trigonal Mo6Ti30Rb2N39 (P-31m, No. 162) was studied in r2SCAN, where its calculated VBM–CBM gap equals 0.00 eV. Rh2Sn3S3 (R-3) was studied in r2SCAN+rVV10, where its bulk modulus B0 equals 108 GPa. Within r2SCAN, the (100) surface of Hf7ZrO16 (I-4m2) is found to have a γ_surf of 1.55 J/m^2. Within r2SCAN+rVV10, Cu2Nb2Se3S (P21/c) is found to have a ρ of 6.73 g/cm^3, a ΔE vs. competing phases of 40 meV atom⁻¹ and a crystal binding energy relative to isolated atoms of 4.90 eV atom⁻¹. Within r2SCAN+rVV10, cubic RuSbI(111) (P213, No. 198) (remark: may be polar) is found to have a γ_surf of 1.11 J/m^2. NaTl3Cr2V2Cl12 (P1) was studied in r2SCAN, where its calculated VBM–CBM gap equals 1.21 eV. monoclinic Be2Au4O8H3F3 (P21/m, No. 11) was studied in r2SCAN+rVV10, where its formation enthalpy equals -1.22 eV atom⁻¹. LaB3O6 (C2/c) was studied in HSE06, where its calculated smallest direct band-gap energy Eg,dir equals 7.41 eV and its calculated band gap including spin-orbit coupling equals 7.41 eV. Within r2SCAN, orthorhombic Ca4SiS2 (Cmmm, No. 65) (remark: the magnetic order is undecided) is found to have a maximum local magnetic moment of 0.04 Bohr magnetons, a μ0M of 0.03 T and a magnitude of the spin polarisation of the Fermi-level density of states of 57 %. Within r2SCAN, monoclinic Cu2C3Se2 (P21/m, No. 11) is found to have a cell volume per atom of 16.8 Å³/atom. Within RPBE, monoclinic GaAg7Pt10B2(001) (Cm, No. 8) (slab: large) is found to have a ΔE_C (RPBE) of 5.17 eV, a RPBE adsorption energy of CH3 of 1.44 eV and an E_ads(C) − E_ads(CH3) (RPBE) of 3.73 eV. Sn6SiO8 (P63mc) was studied in r2SCAN, where its vertical energy gap from the conduction band edge to the next band up equals 0.71 eV, its smallest energy separation to the next band among states near the valence band maximum equals 0.00 eV, its smallest principal effective mass of holes equals 3.74 mₑ, its hole effective mass in the heaviest direction equals 4.00 mₑ, its depth of the highest opposite-spin valence state below the valence band maximum equals 0.00 eV and its VB1–VB2 splitting at the VBM equals 0.15 eV. WTeSe (Pnnm) was studied in r2SCAN+rVV10, where its bulk modulus B0 equals 44 GPa. rhombohedral Hf8ScY11Rb4O36 (R-3m, No. 166) was studied in r2SCAN+rVV10, where its cell volume per atom equals 14.0 Å³/atom. tetragonal TcTi11Pb12O35F (P4mm, No. 99) was studied in r2SCAN, where its maximum local magnetic moment equals 2.18 Bohr magnetons, its μ0M equals 0.00 T and its E(lowest non-FM order) − E(FM) equals -7 meV per magnetic atom. Within HSEsol, tetragonal AlGaCu2Te4 (I-4, No. 82) is found to have a net magnetic moment μ of 0.00 μB per atom. Within r2SCAN, hexagonal HfN(10-12) (P63/mmc, No. 194) is found to have a γ_surf of 2.07 J/m^2. Within r2SCAN+U, rhombohedral SnNiO3 (R3c, No. 161) is found to have a net magnetic moment μ of 0.00 μB per atom. Experiment gives MoS2 (molybdenite, P63/mmc) a formation enthalpy of -271.8 kJ/mol (298.15 K). rhombohedral MoS2 was studied in r2SCAN+rVV10, where its formation enthalpy equals -0.99 eV atom⁻¹. Within r2SCAN+U, trigonal Ba4HgFe3S8O32 (P-3, No. 147) (remark: the magnetic order is undecided) is found to have a net magnetic moment μ of 0.08 μB per atom. Within r2SCAN, rhombohedral AuFe3MnN4 (R3m, No. 160) is found to have a formation enthalpy of -0.12 eV atom⁻¹. trigonal Mn16ZnSr7F48 (P31m, No. 157) was studied in HSE06, where its cell volume per atom equals 15.5 Å³/atom. Within HSE06, triclinic Hf7PdO16 (P1, No. 1) is found to have a calculated VBM–CBM gap of 2.90 eV. Within r2SCAN+rVV10, Rb2Te (P-3m1) is found to have a formation enthalpy of -1.07 eV atom⁻¹. rhombohedral Ge31TcTe32 (R3m, No. 160) was studied in r2SCAN+rVV10, where its cell volume per atom equals 27.0 Å³/atom. Within RPBE, tetragonal Ni2Mg3(201) (P4/mbm, No. 127) is found to have a ΔE_H (RPBE) of -0.60 eV. Within r2SCAN+U, 6H-MnSrO3 is found to have a formation enthalpy of -2.54 eV atom⁻¹. Within r2SCAN, tetragonal Ti2TlOTe2 (P4/mmm, No. 123) is found to have a cell volume per atom of 23.6 Å³/atom. Within r2SCAN, monoclinic CuLuSe2(001) (C2/m, No. 12) is found to have a γ_surf of 0.34 J/m^2. cubic WTi20Sc6C26 (Fm-3m, No. 225) was studied in r2SCAN, where its formation enthalpy equals -0.85 eV atom⁻¹. Within r2SCAN, cubic IrAgO3 (F-43m, No. 216) is found to have a bulk modulus B0 of 163 GPa. Within r2SCAN+U, rhombohedral Mo3Cr2O12 (R-3, No. 148) is found to have a η_OER of 0.47 V, a reaction free energy of the OH* → O* step of 1.17 eV, a Gibbs free energy of OH adsorption of 1.13 eV and a distance of the descriptor ΔG(*O) − ΔG(*OH) from 1.6 eV of 0.43 eV.